Simulation summary

## strontium silver bismuth antimonide Sr2Ag4BiSb3 (space group P-4m2, no. 115), Pb at the Sb position (PbSb) (4-fold site), site fraction 1/12
HSE06 results
mean density of states in a window of roughly ±0.4 eV centred on E_F: 0.204 states/eV per atom

## tantalum gallium carbide Ta2GaC (space group R3m, no. 160), Zn at the Ga position (ZnGa), 25% Zn doping
PBEsol results
mean density of states in a window of roughly ±0.4 eV centred on E_F: 0.312 states/eV per atom

## In2GaTeSe2 (space group Cm, no. 8), 2D form, 1-layer
HSE06+D3 results
remark: doubtful
CBM depth below vacuum: 3.79 eV

## Mo-Zn compound MoZn3 (space group Pm-3m, no. 221), neutral C in an interstitial position (C(i)), supercell size: 32 atoms
HSE06 results
mean density of states in a window of roughly ±0.4 eV centred on E_F: 0.148 states/eV per atom